DFT-r2SCAN predicts that Mg4ZnS2Se3 (space group Imm2) (-0.75% biaxial strain in the (001) plane) has a longest center-to-vertex distance in the Se coordination polyhedron of 2.571 angstrom and a (001) out-of-plane strain of 0.996 %.